Calculated properties

## η-carbide-type Ti4Ni2O, Sn-on-Ti substitution (SnTi) (16-fold site), 1 out of 16
DFT-PBEsol results
substitution energy E_sub: 1.3 eV

## LaCuO3 in R-3c, Ag substituting for Cu, 1 in 8
PET-OMAD-S (machine-learned potential) results
substitution energy E_sub: 1.3 eV

## In2AlP3 in Pm, Si substituting for Al (site 2 of 2), 1 in 4
DFT-PBEsol results
substitution energy E_sub: 1.6 eV

## orthorhombic Al6As5Sb in #25, Si-on-Al substitution (SiAl) (site 1 of 4), 1 out of 12
DFT-r2SCAN results
remark: doubtful
substitution energy E_sub: 2.0 eV

## Fe13Ge3 in Pm-3m, Pt substituting for Fe (site 1 of 4), 1 in 26
GAM results
remark: doubtful: it includes the strain energy of another functional's geometry
substitution energy E_sub: 0.3 eV

## tetragonal Hf2Co6B in #123, Zr-on-Hf substitution (ZrHf), 1 out of 8
DFT-r2SCAN results
substitution energy E_sub: 0.2 eV

## Zr2RhPt3Si4 in P-4m2, Sc substituting for Zr, 1 in 8
DFT-PBEsol results
substitution energy E_sub: -0.2 eV

## monoclinic LuTaO4 (lutetium tantalate) in #12, S-on-O substitution (SO) (next to 1 Lu and 2 Ta), 1 out of 24
DFT-HSE06 results
substitution energy E_sub: 4.1 eV

## SrMo6Se8 in R-3, Te substituting for Se (3-fold site), 1 in 16
r2SCAN+SOC results
remark: doubtful: it includes the strain energy of another functional's geometry
substitution energy E_sub: 1.1 eV

## LaNiO3 in R-3c, Hf substituting for La, 1 in 8
DFT-HSE06 results
remark: doubtful: it includes the strain energy of another functional's geometry
substitution energy E_sub: -0.4 eV

## monoclinic SrCa2Zn2 in #12, Ba-on-Sr substitution (BaSr), 1 out of 5
PET-MAD-S 1.6 (machine-learned potential) results
substitution energy E_sub: 0.0 eV

## trigonal Pd2Ge in #157, As-on-Pd substitution (AsPd) (11-fold site), 1 out of 18
DFT-PBEsol results
substitution energy E_sub: 1.6 eV

## tetragonal Cs3LaI6 in #84, Se-on-I substitution (SeI) (5-fold site), 1 out of 24
r2SCAN+D4 results
remark: doubtful: it includes the strain energy of another functional's geometry
substitution energy E_sub: 2.3 eV

## monoclinic Rh4Ge3Si in #6, Pb-on-Ge substitution (PbGe) (site 3 of 3), 1 out of 12
DFT-PBEsol results
substitution energy E_sub: 1.5 eV

## wurtzite magnesium selenide in #186, Na-on-Mg substitution (NaMg), 1 out of 18
MACE-MPA-0 (machine-learned potential) results
substitution energy E_sub: 0.8 eV

## Ca2RhNiGe2 in P-4m2, Fe substituting for Rh, 1 in 4
r2SCAN+rVV10 results
remark: doubtful: it includes the strain energy of another functional's geometry
substitution energy E_sub: 0.9 eV

## tetragonal AuTlS2 in #127, Ga-on-Tl substitution (GaTl), 1 out of 8
revTPSS results
remark: doubtful: it includes the strain energy of another functional's geometry
substitution energy E_sub: 0.7 eV

## tetragonal SrPdF4 in #140, Pb-on-Sr substitution (PbSr), 1 out of 4
WC results
remark: doubtful: it includes the strain energy of another functional's geometry
substitution energy E_sub: 4.9 eV

## alpha-silicon nitride, Zn-on-Si substitution (ZnSi) (site 1 of 2), 1 out of 12
DFT (LDA) results
remark: doubtful: it includes the strain energy of another functional's geometry
substitution energy E_sub: 6.5 eV

## rhombohedral K2ScTlCl6 in #146, Ba-on-K substitution (BaK) (site 1 of 2), 1 out of 8
PET-OMat-S (machine-learned potential) results
substitution energy E_sub: -1.3 eV

## orthorhombic Y5Si3 in #69, Ge-on-Si substitution (GeSi) (10-fold site), 1 out of 12
DFT-r2SCAN results
substitution energy E_sub: -0.4 eV

## ScTl2BiS4 in P2/m, Ge substituting for Bi, 1 in 4
mBEEF results
remark: doubtful: it includes the strain energy of another functional's geometry
substitution energy E_sub: 1.1 eV

## FePd3 in C2/m, Ag substituting for Pd (site 3 of 3), 1 in 24
AM05 results
remark: doubtful: it includes the strain energy of another functional's geometry
substitution energy E_sub: 0.4 eV

## orthorhombic KBa2BiO5 in #71, N-on-O substitution (NO) (next to 1 Bi), 1 out of 20
DFT-r2SCAN results
substitution energy E_sub: 4.8 eV